Computed values

ScGa in Pm-3m, (110) surface, 14.2 Å film / DFT-PBEsol / DOS near EF (about ±0.2 eV) 0.686 states/eV per atom
TiTaC2 in P4/mmm, (110) surface, 4.4 Å film / DFT-r2SCAN / DOS near EF (about ±0.2 eV) 0.329 states/eV per atom
CdMnTe2 in P-3m1 / DFT-PBEsol (remark: not the ground state) / DOS near EF (about ±0.2 eV) 0.266 states/eV per atom / average band velocity magnitude at EF 3.662 10⁵ m/s / spin polarization ratio near the Fermi energy 15.15 % / largest atomic spin magnetic moment 4.348 Bohr magnetons
Na2HgSn in F-43m, (110)-oriented surface, slab thickness = 7.6 Å / DFT-PBE / DOS near EF (about ±0.2 eV) 0.323 states/eV per atom
Fe2CoNi in P4/mmm, (110) surface, 8.2 Å film / DFT-PBE / DOS near EF (about ±0.2 eV) 0.753 states/eV per atom / spin polarization ratio near the Fermi energy -66.17 % / largest atomic spin magnetic moment 2.954 Bohr magnetons
YCI in C2/m / DFT (LDA) / DOS near EF (about ±0.2 eV) 0.280 states/eV per atom
GeBiTe2 in R-3m, (11-20) surface, 8.3 Å film / DFT-PBEsol (remark: doubtful) / DOS near EF (about ±0.2 eV) 0.470 states/eV per atom
L10 NiFe in P4/mmm, (110)-oriented surface, slab thickness = 10.7 Å / DFT (LDA) / DOS near EF (about ±0.2 eV) 0.963 states/eV per atom / largest atomic spin magnetic moment 2.880 Bohr magnetons